Computed values

pair of neutral Ne and Mg atoms in vacuum, lowest electronic state found, head-on collision, by centre-of-mass energy by scalar-relativistic Hartree-Fock (remark: not checked against measurements) => minimum interatomic separation R_min in a collision at 1 eV 1.981 Å, minimum interatomic separation R_min in a collision at 3 eV 1.544 Å, minimum interatomic separation R_min in a collision at 10 eV 1.247 Å, minimum interatomic separation R_min in a collision at 30 eV 1.020 Å, minimum interatomic separation R_min in a collision at 100 eV 0.782 Å, minimum interatomic separation R_min in a collision at 300 eV 0.515 Å
an isolated pair of neutral Ti and Ga atoms, lowest electronic state found, spin-unrestricted by scalar-relativistic r²SCAN => 2M_S at R = 0.6 Å 3, 2M_S at R = 0.7 Å 3, 2M_S at R = 0.8 Å 3, 2M_S at R = 0.9 Å 3, 2M_S at R = 1 Å 3, 2M_S at R = 1.1 Å 1